{"formula": "trigonal Fe4 Mn1 O8 Sr1", "sg": "#162", "xc": "r2SCAN+U", "V/N [Å^3/atom]": 13}
{"formula": "monoclinic Cu2 Na2 S4 Zr1", "sg": "#12", "xc": "r2SCAN", "V/N [Å^3/atom]": 19}
{"formula": "orthorhombic Br1 Cl1", "sg": "#63", "xc": "r2SCAN+D4", "V/N [Å^3/atom]": 29}
{"formula": "monoclinic Cs4 Fe1 I2 S2", "sg": "#12", "xc": "r2SCAN+rVV10", "V/N [Å^3/atom]": 42}
{"formula": "monoclinic Fe1 S1 Si1", "sg": "#14", "xc": "PBE", "V/N [Å^3/atom]": 13}
{"formula": "Rb2AgIrBr6", "sg": "R-3m", "xc": "r2SCAN+rVV10", "V/N [Å^3/atom]": 30}
{"formula": "orthorhombic Al1 Au2 Mn1", "sg": "#65", "xc": "r2SCAN", "V/N [Å^3/atom]": 16}
{"formula": "orthorhombic Ga3 Gd1 Ni1 Zn1", "sg": "#63", "xc": "r2SCAN", "V/N [Å^3/atom]": 17}
{"formula": "orthorhombic Ag1 N1 Ti3", "sg": "#63", "xc": "r2SCAN", "V/N [Å^3/atom]": 14}
{"formula": "Ca3MnO2(OH)5", "sg": "P-1", "xc": "r2SCAN+U+rVV10", "V/N [Å^3/atom]": 11}
{"formula": "orthorhombic Au2 Ga2 Na1", "sg": "#59", "case": "spin polarisation off", "xc": "r2SCAN", "V/N [Å^3/atom]": 20}
{"formula": "trigonal Li1 Se2 Y1", "sg": "#156", "xc": "HSE06", "V/N [Å^3/atom]": 25}
{"formula": "tetragonal Gd1 Li1 S2", "sg": "#141", "xc": "r2SCAN", "V/N [Å^3/atom]": 21}
{"formula": "hexagonal Li2 P1 Pt1", "sg": "#194", "xc": "r2SCAN", "V/N [Å^3/atom]": 15}
{"formula": "hexagonal Ge3 La5 P1", "sg": "#193", "xc": "r2SCAN", "V/N [Å^3/atom]": 29}
{"formula": "orthorhombic Ca1 Ge1", "sg": "#63", "xc": "r2SCAN", "V/N [Å^3/atom]": 25}